Calculated properties

ZnMg<sub>3</sub>O<sub>4</sub> [R3m], under biaxial strain of +1% in the (0001) plane | rigid-ion Morse (force field) | volume: 9.6 Å³/atom